formula	theory	C44 [GPa]	C55 [GPa]	C66 [GPa]	C15 [GPa]	C25 [GPa]	C35 [GPa]
coesite (silicon(IV) oxide)	r2SCAN	52.3	73.4	64.8	35.8	-10.5	34.6